Relaxed structures from a DFT study of an adatom of In on free-standing monolayer 1T-ZrSe2

They can include metastable forms and reference structures, such as a clean host or a free molecule. Learned potentials proposed many of the starting structures, and made any amorphous part.

A slab (InSe72Zr36, charge +2, net moment 1 μB), relaxed in r2SCAN+rVV10:
109
Lattice="22.7573 0 0 -11.3786 19.7084 0 0 0 19" pbc="T T F"
Se 1.933 1.114 6.821
Se 20.829 1.115 6.814
Se 11.382 17.479 6.82
Se 5.713 1.114 6.892
Se 9.485 1.111 6.914
Se 13.27 1.111 6.909
Se 17.044 1.118 6.881
Se 0.002 4.377 6.87
Se 3.824 4.39 6.888
Se 7.599 4.386 6.927
Se 11.378 4.389 6.938
Se 15.158 4.39 6.925
Se 18.934 4.394 6.884
Se -1.908 7.665 6.885
Se 1.908 7.662 6.881
Se 5.706 7.66 6.91
Se 9.491 7.661 6.938
Se 13.269 7.663 6.942
Se 17.053 7.664 6.918
Se -3.804 10.945 6.898
Se -0.002 10.946 6.877
Se 3.803 10.943 6.884
Se 7.599 10.937 6.909
Se 11.382 10.935 6.93
Se 15.163 10.938 6.922
Se -5.695 14.226 6.894
Se -1.902 14.236 6.882
Se 1.897 14.235 6.872
Se 5.698 14.224 6.875
Se 9.492 14.202 6.886
Se 13.273 14.201 6.894
Se -7.586 17.52 6.88
Se -3.79 17.528 6.89
Se -0.003 17.531 6.888
Se 3.788 17.53 6.876
Se 7.592 17.521 6.867
Zr 0 0.002 8.247
Zr 3.831 0.015 8.415
Zr 18.926 0.014 8.398
Zr 1.927 3.312 8.405
Zr 20.829 3.313 8.401
Zr 0.001 6.583 8.431
Zr -1.894 9.86 8.449
Zr 1.897 9.86 8.442
Zr 0.001 13.139 8.437
Zr 3.789 13.138 8.438
Zr -5.68 16.418 8.443
Zr 1.893 16.42 8.439
Zr 5.679 16.419 8.423
Zr 9.476 16.382 8.404
Zr 13.283 16.382 8.409
Zr 11.378 0 8.47
Zr 15.155 -0.001 8.46
Zr 5.711 3.296 8.485
Zr 9.489 3.288 8.504
Zr 13.268 3.289 8.499
Zr 17.048 3.297 8.478
Zr -3.798 6.586 8.47
Zr 3.799 6.584 8.465
Zr 7.591 6.574 8.501
Zr 11.379 6.57 8.518
Zr 15.166 6.574 8.505
Zr 9.481 9.848 8.502
Zr 13.277 9.847 8.51
Zr -5.688 9.855 8.481
Zr 5.69 9.854 8.466
Zr -7.573 13.126 8.477
Zr -3.786 13.138 8.456
Zr 7.576 13.127 8.462
Zr 11.38 13.114 8.487
Zr -1.892 16.421 8.451
Zr -3.777 19.705 8.471
Se -0.002 2.153 9.955
Se 3.771 2.18 10.007
Se 15.181 2.178 10.044
Se 18.987 2.177 9.998
Se -1.885 5.455 10.002
Se 1.888 5.458 10.003
Se 5.676 5.474 10.049
Se 17.082 5.47 10.05
Se -3.779 8.76 10.035
Se 0.004 8.753 10.009
Se 3.783 8.763 10.026
Se -1.889 12.046 10.016
Se 1.897 12.047 10.007
Se -5.681 12.053 10.04
Se 5.682 12.054 10.023
Se 9.475 12.058 10.049
Se -7.597 15.347 10.013
Se -3.796 15.334 10.018
Se 0.005 15.326 10.01
Se 3.801 15.333 10.001
Se 7.595 15.347 9.998
Se 11.378 15.355 10.006
Se -9.518 18.634 9.961
Se -5.708 18.616 10.012
Se -1.898 18.605 10.033
Se 1.903 18.603 10.025
Se 5.711 18.613 9.995
Se 9.514 18.635 9.953
Se 7.577 2.18 10.052
Se 11.38 2.177 10.059
Se 9.476 5.473 10.074
Se 13.28 5.47 10.074
Se 7.573 8.767 10.058
Se 11.377 8.765 10.077
Se 15.182 8.765 10.067
Se 13.278 12.058 10.057
In 22.749 0.002 12.186

A slab (InSe72Zr36, charge +2, net moment 1 μB), relaxed in r2SCAN+rVV10:
109
Lattice="22.7573 0 0 -11.3786 19.7084 0 0 0 19" pbc="T T F"
Se 1.908 1.107 6.871
Se 5.696 1.107 6.894
Se 9.482 1.107 6.897
Se 13.269 1.108 6.891
Se 17.058 1.107 6.868
Se 20.862 1.094 6.86
Se 0.017 4.382 6.87
Se 3.813 4.389 6.897
Se 7.589 4.386 6.918
Se 11.376 4.387 6.917
Se 15.152 4.391 6.895
Se 18.949 4.382 6.869
Se -1.896 7.663 6.876
Se 1.912 7.662 6.891
Se 5.699 7.661 6.916
Se 9.483 7.663 6.928
Se 13.267 7.663 6.917
Se 17.053 7.663 6.892
Se -3.798 10.945 6.878
Se 0.005 10.945 6.877
Se 3.805 10.942 6.894
Se 7.593 10.941 6.915
Se 11.374 10.942 6.917
Se 15.161 10.942 6.898
Se -5.694 14.231 6.879
Se -1.896 14.233 6.872
Se 1.902 14.231 6.876
Se 5.699 14.22 6.889
Se 9.484 14.21 6.894
Se 13.268 14.22 6.892
Se -7.586 17.519 6.878
Se -3.793 17.524 6.879
Se 0 17.524 6.877
Se 3.794 17.519 6.874
Se 7.592 17.502 6.867
Se 11.374 17.502 6.869
Zr -1.897 3.312 8.381
Zr 1.943 3.311 8.427
Zr 17.021 3.311 8.424
Zr -3.798 6.585 8.439
Zr 0.005 6.584 8.44
Zr -1.895 9.86 8.44
Zr -3.789 13.139 8.438
Zr 0 13.139 8.437
Zr 3.788 13.136 8.449
Zr -9.469 16.41 8.439
Zr -5.681 16.419 8.442
Zr -1.895 16.421 8.439
Zr 1.891 16.42 8.438
Zr 5.68 16.412 8.437
Zr 9.484 16.367 8.424
Zr -11.355 19.693 8.382
Zr -7.57 19.703 8.443
Zr 3.776 19.704 8.437
Zr 7.562 19.694 8.379
Zr 5.709 3.283 8.483
Zr 9.482 3.285 8.481
Zr 13.255 3.285 8.481
Zr 3.803 6.585 8.481
Zr 7.59 6.571 8.497
Zr 11.375 6.571 8.497
Zr 15.162 6.585 8.482
Zr 9.483 9.849 8.496
Zr -5.687 9.86 8.453
Zr 1.897 9.86 8.451
Zr 5.691 9.852 8.477
Zr 13.275 9.853 8.48
Zr -7.578 13.135 8.453
Zr 7.576 13.121 8.479
Zr 11.39 13.121 8.482
Zr -3.788 19.703 8.454
Zr -0.006 19.704 8.452
Se -0.005 2.186 9.999
Se 3.78 2.185 10.019
Se 7.585 2.177 10.042
Se 11.381 2.177 10.04
Se 15.186 2.184 10.016
Se 18.97 2.186 9.997
Se -1.896 5.456 9.996
Se 1.887 5.465 10.017
Se 5.683 5.471 10.05
Se 13.282 5.47 10.049
Se 17.079 5.464 10.017
Se -3.786 8.755 10.013
Se -0.005 8.755 10.012
Se 3.783 8.764 10.039
Se 15.183 8.763 10.041
Se -5.682 12.047 10.017
Se -1.895 12.044 10.007
Se 1.891 12.047 10.014
Se 5.68 12.051 10.037
Se 9.482 12.051 10.048
Se 13.285 12.051 10.041
Se -7.586 15.335 10.014
Se -3.791 15.327 10.008
Se 0.001 15.328 10.006
Se 3.794 15.335 10.01
Se 7.589 15.341 10.015
Se 11.376 15.342 10.017
Se -9.498 18.621 9.997
Se -5.695 18.609 10.015
Se -1.895 18.605 10.017
Se 1.904 18.61 10.011
Se 5.706 18.621 9.993
Se 9.482 18.618 9.997
Se 9.482 5.467 10.059
Se 7.58 8.762 10.057
Se 11.385 8.762 10.058
In 20.861 1.093 12.14

A slab (InSe72Zr36, charge +1), relaxed in r2SCAN+rVV10:
109
Lattice="22.7573 0 0 -11.3786 19.7084 0 0 0 19" pbc="T T F"
Se 1.913 1.106 6.916
Se 5.701 1.106 6.949
Se 13.267 1.105 6.95
Se 17.054 1.107 6.918
Se 20.862 1.097 6.905
Se 0.017 4.389 6.918
Se 3.819 4.396 6.944
Se 15.149 4.395 6.945
Se 18.949 4.389 6.919
Se -1.895 7.669 6.94
Se 1.898 14.232 6.95
Se 5.694 14.221 6.95
Se 9.483 14.205 6.943
Se 13.273 14.221 6.949
Se -7.58 17.517 6.937
Se -3.789 17.52 6.95
Se -0.001 17.521 6.949
Se 3.791 17.518 6.938
Se 7.587 17.502 6.916
Se 11.379 17.501 6.915
Se 9.484 1.103 6.956
Se 7.591 4.387 6.966
Se 11.377 4.387 6.966
Se 1.911 7.669 6.951
Se 5.698 7.666 6.967
Se 9.483 7.665 6.974
Se 13.269 7.665 6.966
Se 17.057 7.669 6.951
Se 3.8 10.946 6.958
Se 7.59 10.943 6.967
Se 11.376 10.943 6.966
Se 15.168 10.946 6.957
Se -3.793 10.951 6.951
Se 0.003 10.951 6.951
Se -5.687 14.232 6.95
Se -1.895 14.234 6.952
Zr -1.895 3.315 8.423
Zr -11.354 19.693 8.42
Zr 7.561 19.693 8.421
Zr 1.948 3.314 8.462
Zr 5.713 3.284 8.533
Zr 9.483 3.288 8.529
Zr 13.254 3.286 8.534
Zr 17.019 3.315 8.464
Zr -3.797 6.588 8.5
Zr 0.007 6.588 8.499
Zr 3.804 6.589 8.535
Zr 7.591 6.573 8.542
Zr 11.375 6.574 8.542
Zr 15.163 6.589 8.534
Zr -5.687 9.863 8.516
Zr -1.895 9.862 8.51
Zr 1.897 9.862 8.515
Zr 5.692 9.853 8.531
Zr 9.483 9.85 8.543
Zr 13.275 9.853 8.529
Zr -7.577 13.137 8.514
Zr -3.788 13.141 8.517
Zr 0 13.141 8.517
Zr 3.787 13.137 8.514
Zr 7.574 13.121 8.533
Zr 11.393 13.12 8.533
Zr -9.467 16.411 8.495
Zr -5.681 16.421 8.509
Zr -1.894 16.422 8.517
Zr 1.893 16.421 8.508
Zr 5.679 16.412 8.497
Zr 9.485 16.363 8.46
Zr -7.568 19.705 8.496
Zr -3.787 19.704 8.514
Zr -0.006 19.705 8.514
Zr 3.774 19.706 8.497
Se 0.001 2.189 10.037
Se 18.967 2.189 10.039
Se -1.895 5.451 10.047
Se -9.502 18.626 10.043
Se 5.713 18.626 10.045
Se 9.484 18.615 10.036
Se 3.779 2.19 10.063
Se 7.587 2.183 10.093
Se 11.38 2.183 10.093
Se 15.188 2.19 10.065
Se 1.89 5.461 10.065
Se 5.687 5.473 10.096
Se 9.484 5.471 10.103
Se 13.28 5.473 10.096
Se 17.077 5.463 10.065
Se -3.788 8.752 10.076
Se -0.002 8.752 10.076
Se 3.787 8.764 10.095
Se 7.583 8.762 10.104
Se 11.384 8.762 10.103
Se 15.179 8.764 10.094
Se -5.687 12.046 10.084
Se -1.895 12.042 10.082
Se 1.897 12.046 10.084
Se 5.684 12.05 10.094
Se 9.484 12.05 10.096
Se 13.283 12.049 10.093
Se -7.591 15.337 10.074
Se -3.794 15.332 10.081
Se 0.004 15.331 10.081
Se 3.8 15.337 10.075
Se 7.596 15.343 10.063
Se 11.372 15.343 10.062
Se -5.697 18.616 10.074
Se -1.895 18.613 10.083
Se 1.907 18.616 10.074
In 20.862 1.094 12.095

A slab (InSe72Zr36, charge +1), relaxed in r2SCAN+rVV10:
109
Lattice="22.7573 0 0 -11.3786 19.7084 0 0 0 19" pbc="T T F"
Se 1.935 1.111 6.863
Se 20.824 1.113 6.864
Se 0 4.382 6.918
Se 3.834 4.397 6.945
Se 18.923 4.399 6.947
Se -7.582 17.513 6.941
Se 7.585 17.515 6.941
Se 11.38 17.47 6.873
Se 5.724 1.116 6.956
Se 9.491 1.109 6.997
Se 13.269 1.109 6.997
Se 17.036 1.118 6.956
Se 7.605 4.39 7.005
Se 11.379 4.389 7.024
Se 15.154 4.391 7.006
Se -1.909 7.672 6.956
Se 1.91 7.671 6.953
Se 5.711 7.667 6.993
Se 9.492 7.663 7.027
Se 13.267 7.663 7.028
Se 17.048 7.668 6.996
Se -3.804 10.947 6.984
Se 3.805 10.947 6.979
Se 7.599 10.937 7.003
Se 11.381 10.931 7.019
Se 15.162 10.936 7.007
Se 0 10.953 6.968
Se -5.693 14.222 6.975
Se -1.898 14.234 6.977
Se 1.897 14.235 6.975
Se 5.695 14.223 6.972
Se 9.489 14.191 6.967
Se 13.272 14.189 6.967
Se -3.785 17.524 6.971
Se 0 17.528 6.984
Se 3.786 17.525 6.97
Zr 22.756 -0.002 8.283
Zr 1.931 3.314 8.441
Zr 20.825 3.316 8.444
Zr 3.833 0.017 8.457
Zr 18.922 0.017 8.459
Zr -3.799 6.588 8.536
Zr 0 6.583 8.493
Zr 3.8 6.586 8.533
Zr -1.894 9.86 8.531
Zr 1.896 9.86 8.527
Zr -3.785 13.138 8.542
Zr 0.002 13.139 8.54
Zr 3.789 13.138 8.537
Zr -5.677 16.418 8.519
Zr -1.891 16.42 8.54
Zr 1.894 16.42 8.538
Zr 5.68 16.419 8.516
Zr 9.477 16.377 8.464
Zr 13.284 16.376 8.464
Zr -3.776 19.705 8.547
Zr 3.774 19.706 8.546
Zr 11.378 0 8.559
Zr 5.711 3.297 8.553
Zr 9.489 3.287 8.583
Zr 13.268 3.288 8.583
Zr 17.047 3.299 8.555
Zr 7.592 6.573 8.583
Zr 11.378 6.569 8.605
Zr 15.165 6.573 8.585
Zr 9.482 9.846 8.593
Zr 13.277 9.845 8.595
Zr -5.688 9.855 8.565
Zr 5.69 9.854 8.559
Zr -7.571 13.124 8.556
Zr 7.575 13.125 8.554
Zr 11.381 13.111 8.572
Se 0.001 2.157 9.99
Se -9.516 18.636 10.003
Se 9.518 18.637 10.003
Se 3.761 2.177 10.054
Se 7.572 2.181 10.125
Se 11.379 2.179 10.142
Se 15.185 2.18 10.124
Se 18.997 2.179 10.055
Se -1.883 5.449 10.056
Se 1.886 5.448 10.055
Se 5.67 5.471 10.119
Se 17.087 5.471 10.122
Se 0.002 8.743 10.084
Se -3.778 8.755 10.112
Se 3.781 8.755 10.107
Se 7.573 8.762 10.145
Se 15.184 8.762 10.148
Se -1.893 12.041 10.105
Se 1.897 12.04 10.102
Se -5.683 12.052 10.123
Se 5.684 12.052 10.118
Se 9.478 12.058 10.136
Se 13.28 12.058 10.138
Se -3.802 15.336 10.102
Se 0.001 15.328 10.107
Se 3.803 15.335 10.098
Se -7.603 15.351 10.08
Se 7.605 15.351 10.078
Se 11.38 15.363 10.07
Se -5.717 18.622 10.074
Se -1.902 18.608 10.117
Se 1.904 18.607 10.115
Se 5.719 18.621 10.073
Se 9.474 5.47 10.156
Se 13.283 5.469 10.157
Se 11.378 8.763 10.164
In 0.004 0.019 12.137

A slab (InSe72Zr36, net moment 1 μB), relaxed in r2SCAN+rVV10:
109
Lattice="22.7573 0 0 -11.3786 19.7084 0 0 0 19" pbc="T T F"
Se 1.91 1.108 6.945
Se 17.054 1.106 6.934
Se 20.857 1.098 6.936
Se 0.013 4.391 6.947
Se 18.949 4.386 6.933
Se 7.583 17.504 6.941
Se 11.374 17.504 6.937
Se 5.694 1.108 6.981
Se 9.478 1.105 6.98
Se 13.263 1.108 6.971
Se 3.815 4.396 6.97
Se 7.586 4.39 7
Se 11.371 4.389 6.989
Se 15.143 4.397 6.966
Se -1.898 7.669 6.961
Se 1.909 7.669 6.981
Se 5.695 7.666 7
Se 9.477 7.667 7.01
Se 13.264 7.666 6.991
Se 17.051 7.67 6.973
Se 0.001 10.95 6.971
Se 3.798 10.946 6.988
Se 7.586 10.944 6.996
Se 11.37 10.944 6.997
Se 15.162 10.947 6.977
Se -3.798 10.952 6.972
Se -5.693 14.234 6.971
Se -1.899 14.236 6.973
Se 1.896 14.232 6.971
Se 5.691 14.22 6.977
Se 9.479 14.205 6.968
Se 13.268 14.222 6.977
Se -7.587 17.521 6.966
Se -3.796 17.524 6.97
Se -0.005 17.522 6.97
Se 3.788 17.518 6.954
Zr 3.804 0 8.53
Zr 11.373 -0.002 8.534
Zr 15.157 -0.001 8.515
Zr -1.901 3.32 8.456
Zr 1.948 3.318 8.492
Zr 17.015 3.319 8.485
Zr -3.802 6.589 8.519
Zr 0.004 6.586 8.525
Zr -5.69 9.864 8.539
Zr -1.899 9.861 8.534
Zr 1.893 9.863 8.545
Zr -7.581 13.139 8.54
Zr -3.793 13.142 8.538
Zr -0.005 13.143 8.538
Zr 3.784 13.141 8.541
Zr -9.472 16.415 8.523
Zr -5.687 16.422 8.536
Zr -1.898 16.424 8.537
Zr 1.892 16.425 8.531
Zr 5.682 16.413 8.519
Zr 9.485 16.363 8.487
Zr -11.359 19.698 8.453
Zr -3.79 19.705 8.542
Zr 7.559 19.696 8.451
Zr 5.712 3.285 8.565
Zr 9.483 3.289 8.559
Zr 13.254 3.286 8.556
Zr 3.802 6.59 8.567
Zr 7.589 6.574 8.579
Zr 11.374 6.574 8.573
Zr 15.16 6.59 8.558
Zr 5.689 9.856 8.565
Zr 9.483 9.851 8.576
Zr 13.274 9.855 8.559
Zr 7.574 13.122 8.565
Zr 11.391 13.122 8.562
Se -0.001 2.192 10.074
Se 3.778 2.193 10.096
Se 7.586 2.184 10.129
Se 11.382 2.182 10.118
Se 15.187 2.192 10.091
Se 18.959 2.194 10.066
Se -1.897 5.456 10.073
Se 1.887 5.463 10.098
Se 5.685 5.473 10.131
Se 9.484 5.47 10.138
Se 13.282 5.473 10.123
Se 17.074 5.464 10.091
Se -3.79 8.751 10.104
Se -0.005 8.753 10.102
Se 3.784 8.765 10.131
Se 7.582 8.764 10.139
Se 11.385 8.764 10.141
Se 15.181 8.764 10.12
Se -5.685 12.047 10.107
Se -1.897 12.045 10.105
Se 1.893 12.05 10.109
Se 5.682 12.053 10.127
Se 9.484 12.052 10.128
Se 13.283 12.052 10.125
Se -7.592 15.338 10.106
Se -3.794 15.332 10.103
Se 0.002 15.334 10.105
Se 3.798 15.339 10.098
Se 7.593 15.347 10.095
Se 11.371 15.344 10.092
Se -9.502 18.626 10.074
Se -5.697 18.616 10.105
Se -1.894 18.613 10.105
Se 1.906 18.618 10.097
Se 5.708 18.628 10.069
Se 9.481 18.614 10.068
In 20.858 1.095 12.067

A slab (InSe72Zr36, net moment 1 μB), relaxed in r2SCAN+rVV10:
109
Lattice="22.7573 0 0 -11.3786 19.7084 0 0 0 19" pbc="T T F"
Se 1.938 1.121 6.894
Se 20.826 1.12 6.891
Se 11.381 17.478 6.891
Se 5.722 1.122 6.976
Se 9.492 1.112 7.015
Se 13.27 1.112 7.012
Se 17.041 1.122 6.975
Se 0.005 4.385 6.956
Se 3.831 4.398 6.973
Se 7.605 4.392 7.027
Se 11.381 4.39 7.036
Se 15.158 4.393 7.025
Se 18.932 4.4 6.97
Se -1.905 7.668 6.982
Se 1.91 7.668 6.981
Se 5.71 7.665 7.013
Se 9.492 7.663 7.04
Se 13.271 7.664 7.041
Se 17.053 7.667 7.014
Se -3.8 10.947 6.998
Se 3.805 10.947 6.996
Se 7.599 10.938 7.013
Se 11.382 10.934 7.032
Se 15.164 10.938 7.016
Se 0.002 10.952 6.983
Se -5.69 14.226 6.987
Se -1.895 14.239 6.987
Se 1.9 14.239 6.987
Se 5.697 14.226 6.985
Se 9.493 14.195 6.981
Se 13.273 14.194 6.98
Se -7.58 17.522 6.962
Se -3.784 17.531 6.983
Se 0.002 17.533 6.998
Se 3.79 17.53 6.982
Se 7.588 17.521 6.963
Zr -11.372 19.704 8.312
Zr 3.839 0.02 8.489
Zr 18.929 0.019 8.486
Zr 1.933 3.311 8.487
Zr 20.827 3.31 8.481
Zr 0.002 6.577 8.528
Zr -1.891 9.857 8.55
Zr 1.899 9.857 8.548
Zr -5.675 16.422 8.534
Zr 5.682 16.424 8.535
Zr 9.479 16.374 8.486
Zr 13.288 16.373 8.482
Zr 7.606 0 8.569
Zr 11.382 0.003 8.578
Zr 15.158 0 8.566
Zr 5.712 3.295 8.58
Zr 9.491 3.286 8.602
Zr 13.271 3.286 8.6
Zr 17.049 3.295 8.575
Zr -3.797 6.581 8.564
Zr 3.802 6.58 8.562
Zr 7.594 6.569 8.603
Zr 11.382 6.566 8.619
Zr 15.168 6.57 8.602
Zr 9.484 9.844 8.604
Zr 13.279 9.844 8.607
Zr -5.685 9.851 8.579
Zr 5.691 9.851 8.575
Zr -7.568 13.124 8.569
Zr -3.784 13.14 8.553
Zr 0.003 13.14 8.552
Zr 3.789 13.141 8.55
Zr 7.572 13.125 8.567
Zr 11.379 13.11 8.589
Zr -1.89 16.425 8.555
Zr 1.896 16.425 8.554
Se 0.002 2.154 10.031
Se -9.513 18.631 10.031
Se 9.516 18.631 10.031
Se 3.771 2.174 10.09
Se 18.993 2.175 10.087
Se -1.885 5.448 10.094
Se 1.89 5.449 10.095
Se 5.677 5.47 10.149
Se 17.085 5.468 10.147
Se 0.003 8.746 10.11
Se -3.779 8.757 10.134
Se 3.785 8.757 10.133
Se -1.892 12.042 10.119
Se 1.899 12.042 10.118
Se -5.68 12.052 10.136
Se 5.686 12.052 10.133
Se -7.602 15.349 10.099
Se -3.8 15.332 10.115
Se 0.003 15.326 10.123
Se 3.805 15.331 10.113
Se 7.607 15.347 10.099
Se 11.382 15.357 10.09
Se -5.713 18.615 10.098
Se -1.898 18.603 10.138
Se 1.905 18.603 10.136
Se 5.718 18.616 10.097
Se 7.579 2.178 10.154
Se 11.382 2.176 10.162
Se 15.186 2.178 10.15
Se 9.479 5.469 10.176
Se 13.284 5.468 10.176
Se 7.576 8.763 10.161
Se 11.381 8.762 10.179
Se 15.186 8.762 10.163
Se 9.479 12.055 10.152
Se 13.284 12.055 10.152
In 0.002 0.001 12.109

A slab (InSe72Zr36, charge +1), relaxed in HSE06:
109
Lattice="22.7534 0 0 -11.3767 19.705 0 0 0 19" pbc="T T F"
Se 1.905 1.106 6.877
Se 5.695 1.106 6.891
Se 9.482 1.103 6.892
Se 13.269 1.105 6.892
Se 17.058 1.106 6.877
Se 20.858 1.095 6.873
Se 0.014 4.38 6.878
Se 3.812 4.39 6.895
Se 7.587 4.385 6.908
Se 11.376 4.385 6.907
Se 15.151 4.389 6.894
Se 18.948 4.38 6.878
Se -1.896 7.661 6.881
Se 1.909 7.662 6.893
Se 5.695 7.662 6.909
Se 9.481 7.663 6.917
Se 13.267 7.661 6.907
Se 17.054 7.661 6.892
Se -3.794 10.945 6.88
Se 0.004 10.945 6.881
Se 3.8 10.942 6.894
Se 7.589 10.942 6.909
Se 11.372 10.942 6.908
Se 15.162 10.942 6.892
Se -5.69 14.229 6.88
Se -1.895 14.231 6.877
Se 1.9 14.229 6.881
Se 5.696 14.221 6.893
Se 9.481 14.21 6.895
Se 13.267 14.222 6.892
Se -7.586 17.516 6.881
Se -3.791 17.518 6.88
Se 0.001 17.518 6.88
Se 3.795 17.516 6.881
Se 7.59 17.503 6.878
Se 11.371 17.502 6.878
Zr -1.896 3.312 8.39
Zr 1.951 3.314 8.42
Zr 17.014 3.313 8.423
Zr -3.797 6.586 8.443
Zr 0.006 6.586 8.442
Zr -5.686 9.86 8.446
Zr -1.895 9.859 8.439
Zr 1.895 9.86 8.447
Zr -7.576 13.134 8.445
Zr -3.789 13.138 8.44
Zr -0.002 13.138 8.44
Zr 3.785 13.134 8.447
Zr -9.466 16.407 8.443
Zr -5.681 16.417 8.438
Zr -1.895 16.417 8.439
Zr 1.891 16.417 8.438
Zr 5.676 16.407 8.442
Zr 9.482 16.358 8.422
Zr -11.353 19.689 8.389
Zr -7.567 19.701 8.44
Zr -3.786 19.699 8.445
Zr -0.006 19.699 8.446
Zr 3.773 19.701 8.442
Zr 7.56 19.69 8.389
Zr 5.713 3.282 8.475
Zr 9.482 3.285 8.466
Zr 13.251 3.283 8.474
Zr 3.804 6.589 8.476
Zr 7.59 6.57 8.482
Zr 11.373 6.571 8.48
Zr 15.159 6.588 8.474
Zr 9.481 9.847 8.482
Zr 5.691 9.851 8.467
Zr 13.272 9.851 8.466
Zr 7.572 13.116 8.476
Zr 11.39 13.116 8.475
Se 0.001 2.189 9.996
Se 3.785 2.188 10.009
Se 7.588 2.179 10.027
Se 11.375 2.179 10.027
Se 15.177 2.188 10.01
Se 18.961 2.189 9.998
Se -1.896 5.46 9.994
Se 1.892 5.467 10.01
Se 5.687 5.472 10.034
Se 9.482 5.467 10.038
Se 13.276 5.472 10.033
Se 17.07 5.467 10.01
Se -3.788 8.757 10.007
Se -0.004 8.756 10.007
Se 3.785 8.765 10.028
Se 7.58 8.76 10.039
Se 11.383 8.76 10.038
Se 15.177 8.765 10.026
Se -5.683 12.044 10.008
Se -1.896 12.041 10.003
Se 1.892 12.044 10.01
Se 5.679 12.045 10.028
Se 9.482 12.044 10.035
Se 13.284 12.045 10.027
Se -7.582 15.329 10.007
Se -3.792 15.326 10.003
Se 0.001 15.326 10.003
Se 3.792 15.33 10.007
Se 7.588 15.334 10.01
Se 11.374 15.333 10.01
Se -9.491 18.617 9.993
Se -5.69 18.607 10.006
Se -1.895 18.605 10.008
Se 1.9 18.607 10.007
Se 5.7 18.617 9.993
Se 9.481 18.611 9.997
In 20.867 1.095 12.127

A slab (InSe72Zr36, charge +1), relaxed in HSE06:
109
Lattice="22.7534 0 0 -11.3767 19.705 0 0 0 19" pbc="T T F"
Se 1.929 1.116 6.839
Se 20.824 1.116 6.84
Se 11.377 17.48 6.835
Se 5.718 1.12 6.912
Se 9.487 1.112 6.944
Se 13.267 1.112 6.944
Se 17.036 1.12 6.913
Se 0 4.377 6.899
Se 3.827 4.393 6.914
Se 18.927 4.393 6.915
Se -1.906 7.662 6.916
Se 1.906 7.662 6.916
Se 5.704 7.661 6.944
Se 17.05 7.66 6.945
Se -3.801 10.941 6.921
Se 0 10.945 6.911
Se 3.801 10.941 6.921
Se 7.594 10.934 6.94
Se 15.16 10.934 6.94
Se -5.693 14.223 6.909
Se -1.897 14.233 6.908
Se 1.897 14.233 6.909
Se 5.694 14.224 6.91
Se 9.486 14.196 6.906
Se 13.268 14.196 6.906
Se -7.587 17.519 6.892
Se -3.787 17.527 6.91
Se 0 17.529 6.921
Se 3.788 17.527 6.912
Se 7.586 17.52 6.893
Se 7.599 4.388 6.958
Se 11.377 4.387 6.971
Se 15.154 4.388 6.959
Se 9.487 7.658 6.968
Se 13.267 7.658 6.969
Se 11.377 10.929 6.951
Zr -0.001 0.001 8.267
Zr 3.835 0.019 8.417
Zr 18.918 0.018 8.419
Zr 1.933 3.314 8.421
Zr 20.82 3.314 8.422
Zr 9.475 16.375 8.414
Zr 13.279 16.374 8.413
Zr 11.376 0 8.499
Zr 5.714 3.299 8.509
Zr 9.489 3.288 8.53
Zr 13.265 3.289 8.531
Zr 17.04 3.299 8.511
Zr -3.799 6.587 8.495
Zr 0 6.581 8.462
Zr 3.799 6.587 8.494
Zr 7.591 6.574 8.529
Zr 11.377 6.569 8.544
Zr 15.162 6.574 8.53
Zr 9.48 9.845 8.525
Zr 13.274 9.845 8.525
Zr -5.688 9.853 8.498
Zr -1.894 9.859 8.473
Zr 1.895 9.859 8.473
Zr 5.688 9.853 8.498
Zr -7.572 13.122 8.485
Zr -3.786 13.137 8.469
Zr 0 13.138 8.47
Zr 3.787 13.137 8.47
Zr 7.572 13.122 8.486
Zr 11.377 13.108 8.501
Zr -5.678 16.416 8.454
Zr -1.892 16.417 8.47
Zr 1.893 16.418 8.471
Zr 5.679 16.416 8.456
Zr -3.773 19.702 8.49
Zr 3.773 19.703 8.491
Se 0 2.154 9.967
Se 3.771 2.176 10.016
Se 18.982 2.177 10.018
Se -1.888 5.454 10.023
Se 1.889 5.453 10.023
Se 0 8.751 10.034
Se -1.895 12.045 10.035
Se 1.895 12.045 10.035
Se -5.683 12.053 10.049
Se 5.683 12.053 10.05
Se -7.599 15.344 10.014
Se -3.8 15.331 10.029
Se 0 15.326 10.034
Se 3.8 15.331 10.03
Se 7.599 15.344 10.015
Se 11.377 15.351 10.009
Se -9.51 18.627 9.963
Se -5.71 18.613 10.017
Se 5.711 18.613 10.019
Se 9.511 18.627 9.963
Se 7.577 2.179 10.071
Se 11.376 2.177 10.084
Se 15.177 2.179 10.072
Se 5.676 5.473 10.072
Se 9.476 5.472 10.097
Se 13.277 5.472 10.098
Se 17.078 5.473 10.073
Se -3.782 8.762 10.054
Se 3.782 8.761 10.054
Se 7.575 8.766 10.081
Se 11.377 8.766 10.094
Se 15.179 8.767 10.082
Se 9.476 12.056 10.064
Se 13.278 12.056 10.064
Se -1.901 18.6 10.051
Se 1.9 18.6 10.052
In -11.375 19.702 12.165
